## Ga3Al2N2As3 (space group Cm), Hg substituting for Al (next to 2 N), 1 in 8
r2SCAN meta-GGA results
calculated gap between filled and empty levels: 0.000 eV

## Ti3Cu4 (space group I4/mmm), Pb substituting for Ti (10-fold site), 1 in 15
DFT (PBEsol) results
substitution energy: 1.33 eV

## tetragonal intermetallic ScTiAg4 (space group P4/mmm, No. 123)
PBEsol+DMFT results
largest lasting moment of a d shell in the paramagnet: 0.589 μB
largest instantaneous moment of a d shell: 1.769 μB
mass enhancement of the quasiparticles: 1.611

## monoclinic InGa5N5As (space group Cm, No. 8), neutral N vacancy (site 1 of 5), cell size N_atoms = 36
SG4 results
density of states within about 0.4 eV of the Fermi level: 0.112 states/eV per atom

## rhombohedral ordered Cd0.25Zn0.75O (space group R-3m, No. 166)
PBEsol+D3 results
remark: doubtful: it includes the strain energy of another functional's geometry
formation energy: -1.43 eV per atom

## orthorhombic tin zinc oxide Sn2ZnO3 (space group Pmn21, No. 31)
DFT (PBEsol) results
onset of strong absorption (10 per μm): 1.427 eV
reflectance at 589 nm: 29.02 %
refractive index at 589 nm: 2.862
extinction coefficient at 589 nm: 1.102
refractive index at 193 nm: 1.685
extinction coefficient at 193 nm: 1.070

## monoclinic titanium tantalum carbide Ti4Ta2C5 (space group C2/m, No. 12), (110) surface plane, film 13.3 angstroms in thickness
AM05 results
work function: 2.41 eV

## HfPtPd2 (space group P4/mmm)
DFT-LDA results
density of states within about 0.4 eV of the Fermi level: 0.382 states/eV per atom

## Ta5Nb3 (space group P4/mmm), (110) surface, 4.6 Å film
DFT (PBEsol) results
calculated band gap: 0.00 eV

## tetragonal intermetallic AuAgIn (space group I4mm, No. 107), (110) surface plane, film 11.2 angstroms in thickness
DFT (PBEsol) results
mean distance to the nearest neighbour: 2.822 Å
distance between the film's outermost nuclei: 9.745 Å
shortest distance between two atoms: 2.805 Å

## CaZn2P2 (space group P-3m1)
DFT-LDA results
calculated widest gap near the Fermi level: 0.713 eV
calculated gap between filled and empty levels: 0.713 eV

## Ga2Al3N5 (space group Imm2), Cd substituting for Ga, 1 in 10
DFT-LDA results
remark: doubtful: it includes the strain energy of another functional's geometry
substitution energy: 4.20 eV